Zr-Ag-Al compound ZrAgAl (space group P-6m2, hexagonal), (11-20) facet, 6.7 Å film
functional: SevenNet-0 (machine-learned potential)
γ_surf: 1.35 J m-2

CaPb7Se8 (calcium lead selenide) (space group Fmm2, orthorhombic), close pair
functional: PBEsol
pair binding energy (negative = bound): -0.008 eV

ordered Si0.5Ge0.25Sn0.25 (space group P1, triclinic), Mg replacing Sn (next to 4 Si), 1 in 8
functional: PBEsol
remark: doubtful
calculated HOMO-LUMO gap: 0.147 eV

CeRuSi3 (cerium ruthenium silicide) (space group I4mm, tetragonal)
functional: PBEsol
density of states within about 0.2 eV of the Fermi energy: 0.920 states/eV per atom